{"formula": "monoclinic zirconium oxide", "case": "pair made of zirconium-site tantalum and a native oxygen interstitial, charge -1", "xc": "DFT-r2SCAN", "remark": "such values missed their lab check", "initial-state O 1s binding-energy shift from the perfect crystal (one atom 3.5 Å from the defect's centre, the higher in value of 2 sorts there) [eV]": -0.08, "initial-state O 1s binding-energy shift from the perfect crystal (mean over 2 atoms 4.1 Å from the defect's centre) [eV]": -0.30, "initial-state O 1s binding-energy shift from the perfect crystal (one atom 4.5 Å from the defect's centre) [eV]": -0.26, "initial-state O 1s binding-energy shift from the perfect crystal (one atom 4.9 Å from the defect's centre) [eV]": -0.26, "initial-state O 1s binding-energy shift from the perfect crystal (one atom 5.1 Å from the defect's centre) [eV]": -0.39}
{"formula": "hafnium zirconate (HfZrO₄)", "sg": "Pc", "case": "pair made of hafnium-site lanthanum and zirconium-site lanthanum, polar orthorhombic phase, Hf and Zr in alternate (001) planes, charge 0", "xc": "DFT-r2SCAN", "remark": "such values missed their lab check", "initial-state O 1s binding-energy shift from the perfect crystal (one atom 1.6 Å from the defect's centre) [eV]": -0.40, "initial-state O 1s binding-energy shift from the perfect crystal (one atom 1.7 Å from the defect's centre) [eV]": -0.43, "initial-state O 1s binding-energy shift from the perfect crystal (one atom 2.5 Å from the defect's centre) [eV]": -0.28, "initial-state O 1s binding-energy shift from the perfect crystal (one atom 2.9 Å from the defect's centre) [eV]": -0.24, "initial-state O 1s binding-energy shift from the perfect crystal (mean over 2 atoms 3.0 Å from the defect's centre) [eV]": -0.32, "initial-state O 1s binding-energy shift from the perfect crystal (one atom 3.1 Å from the defect's centre) [eV]": -0.11}
{"formula": "sapphire (aluminium oxide)", "case": "pair made of aluminum-site lanthanum and an oxygen vacancy, charge +2", "xc": "DFT-r2SCAN", "remark": "such values missed their lab check", "initial-state O 1s binding-energy shift from the perfect crystal (one atom 3.7 Å from the defect's centre, the higher in value of 2 sorts there) [eV]": 1.13, "initial-state O 1s binding-energy shift from the perfect crystal (one atom 3.8 Å from the defect's centre) [eV]": 1.39, "initial-state O 1s binding-energy shift from the perfect crystal (one atom 3.9 Å from the defect's centre) [eV]": 1.20, "initial-state O 1s binding-energy shift from the perfect crystal (one atom 5.1 Å from the defect's centre) [eV]": 1.05}
{"formula": "hexagonal lanthanum(III) oxide", "case": "lanthanum-site bismuth, charge -2", "xc": "DFT-r2SCAN", "remark": "such values missed their lab check; metastable, as the same atoms form a lower defect", "initial-state O 1s binding-energy shift from the perfect crystal (mean over 2 atoms 2.3 Å from the defect's centre) [eV]": -0.08, "initial-state O 1s binding-energy shift from the perfect crystal (one atom 2.5 Å from the defect's centre, the lower in value of 2 sorts there) [eV]": -0.08, "initial-state O 1s binding-energy shift from the perfect crystal (one atom 2.5 Å from the defect's centre, the higher in value of 2 sorts there) [eV]": 0.23, "initial-state O 1s binding-energy shift from the perfect crystal (one atom 3.4 Å from the defect's centre) [eV]": -0.59, "initial-state O 1s binding-energy shift from the perfect crystal (mean over 2 atoms 3.7 Å from the defect's centre) [eV]": -0.47, "initial-state O 1s binding-energy shift from the perfect crystal (mean over 2 atoms 3.9 Å from the defect's centre) [eV]": -0.15}
{"formula": "anatase TiO2", "sg": "I41/amd", "case": "Al on Ti's site next to Y on Ti's site, charge -2", "xc": "DFT-r2SCAN", "remark": "such values missed their lab check", "initial-state O 1s binding-energy shift from the perfect crystal (one atom 3.3 Å from the defect's centre) [eV]": -0.42, "initial-state O 1s binding-energy shift from the perfect crystal (one atom 3.6 Å from the defect's centre) [eV]": -0.40}
{"formula": "monoclinic hafnium dioxide", "sg": "P2₁/c", "case": "pair made of hafnium-site tin and hafnium-site zirconium, charge -2", "xc": "DFT-r2SCAN", "remark": "such values missed their lab check", "initial-state O 1s binding-energy shift from the perfect crystal (one atom 4.2 Å from the defect's centre) [eV]": -0.54, "initial-state O 1s binding-energy shift from the perfect crystal (one atom 4.3 Å from the defect's centre) [eV]": -0.62, "initial-state O 1s binding-energy shift from the perfect crystal (one atom 5.9 Å from the defect's centre) [eV]": -0.54}
{"formula": "cubic yttrium(III) oxide", "case": "pair made of yttrium-site aluminum and an oxygen vacancy, charge +2, on the Y site with 6 O at 2.25 to 2.33 Å", "xc": "DFT-r2SCAN", "remark": "such values missed their lab check", "initial-state O 1s binding-energy shift from the perfect crystal (one atom 3.9 Å from the defect's centre, the lower in value of 2 sorts there) [eV]": 0.49, "initial-state O 1s binding-energy shift from the perfect crystal (mean over 2 atoms 3.9 Å from the defect's centre, the higher in value of 2 sorts there) [eV]": 0.74}
{"formula": "β-Ga2O3", "sg": "C2/m", "case": "In on Ga's site next to interstitial H, charge +1, on the Ga site with 6 O at 1.94 to 2.07 Å", "xc": "DFT-r2SCAN", "remark": "such values missed their lab check", "initial-state O 1s binding-energy shift from the perfect crystal (one atom 0.9 Å from the defect's centre) [eV]": 2.02, "initial-state O 1s binding-energy shift from the perfect crystal (one atom 2.3 Å from the defect's centre) [eV]": 0.35, "initial-state O 1s binding-energy shift from the perfect crystal (one atom 2.4 Å from the defect's centre) [eV]": 0.56, "initial-state O 1s binding-energy shift from the perfect crystal (one atom 2.7 Å from the defect's centre) [eV]": 0.28, "initial-state O 1s binding-energy shift from the perfect crystal (mean over 2 atoms 2.8 Å from the defect's centre) [eV]": 0.39, "initial-state O 1s binding-energy shift from the perfect crystal (one atom 2.9 Å from the defect's centre) [eV]": 0.30}
{"formula": "cubic scandium(III) oxide", "case": "pair made of oxygen-site nitrogen and scandium-site zirconium, charge -2, on the Sc site with 6 O at 2.08 to 2.16 Å", "xc": "DFT-r2SCAN", "remark": "such values missed their lab check", "initial-state O 1s binding-energy shift from the perfect crystal (mean over 2 atoms 3.4 Å from the defect's centre) [eV]": -0.39, "initial-state O 1s binding-energy shift from the perfect crystal (one atom 3.8 Å from the defect's centre) [eV]": -0.37, "initial-state O 1s binding-energy shift from the perfect crystal (one atom 4.1 Å from the defect's centre) [eV]": -0.34}
{"formula": "wurtzite ZnO", "sg": "P63mc", "case": "Na on Zn's site next to interstitial Li, charge 0", "xc": "DFT-r2SCAN", "remark": "such values missed their lab check", "initial-state O 1s binding-energy shift from the perfect crystal (mean over 2 atoms 1.7 Å from the defect's centre) [eV]": -0.41, "initial-state O 1s binding-energy shift from the perfect crystal (one atom 2.8 Å from the defect's centre, the lower in value of 2 sorts there) [eV]": 0.14, "initial-state O 1s binding-energy shift from the perfect crystal (one atom 2.8 Å from the defect's centre, the higher in value of 2 sorts there) [eV]": 0.23, "initial-state O 1s binding-energy shift from the perfect crystal (one atom 2.9 Å from the defect's centre, the lower in value of 2 sorts there) [eV]": -0.93, "initial-state O 1s binding-energy shift from the perfect crystal (one atom 2.9 Å from the defect's centre, the higher in value of 2 sorts there) [eV]": -0.81, "initial-state O 1s binding-energy shift from the perfect crystal (mean over 2 atoms 3.7 Å from the defect's centre) [eV]": 0.12}
{"formula": "α-quartz silicon dioxide", "sg": "P3₂21", "case": "pair made of silicon-site gallium and silicon-site magnesium, charge -1", "xc": "DFT-r2SCAN", "remark": "such values missed their lab check", "initial-state O 1s binding-energy shift from the perfect crystal (one atom 3.1 Å from the defect's centre, the higher in value of 2 sorts there) [eV]": -1.40, "initial-state Si 2p binding-energy shift from the perfect crystal (one atom 3.5 Å from the defect's centre) [eV]": -1.14, "initial-state O 1s binding-energy shift from the perfect crystal (one atom 3.5 Å from the defect's centre) [eV]": -0.44, "initial-state Si 2p binding-energy shift from the perfect crystal (one atom 3.8 Å from the defect's centre) [eV]": -0.89, "initial-state Si 2p binding-energy shift from the perfect crystal (one atom 3.9 Å from the defect's centre, the lower in value of 2 sorts there) [eV]": -1.62, "initial-state Si 2p binding-energy shift from the perfect crystal (one atom 3.9 Å from the defect's centre, the higher in value of 2 sorts there) [eV]": -1.05}
{"formula": "zirconium orthosilicate (ZrSiO₄)", "sg": "I4₁/amd", "case": "pair made of a zirconium vacancy and an interstitial hydrogen atom, charge -3", "xc": "DFT-r2SCAN", "remark": "such values missed their lab check", "initial-state O 1s binding-energy shift from the perfect crystal (one atom 1.5 Å from the defect's centre) [eV]": 0.30, "initial-state O 1s binding-energy shift from the perfect crystal (one atom 2.2 Å from the defect's centre, the lower in value of 2 sorts there) [eV]": -1.93, "initial-state O 1s binding-energy shift from the perfect crystal (one atom 2.2 Å from the defect's centre, the higher in value of 2 sorts there) [eV]": -1.62, "initial-state O 1s binding-energy shift from the perfect crystal (one atom 2.4 Å from the defect's centre) [eV]": -1.71, "initial-state O 1s binding-energy shift from the perfect crystal (one atom 2.5 Å from the defect's centre, the lower in value of 2 sorts there) [eV]": -1.99, "initial-state O 1s binding-energy shift from the perfect crystal (one atom 2.5 Å from the defect's centre, the higher in value of 2 sorts there) [eV]": -1.58}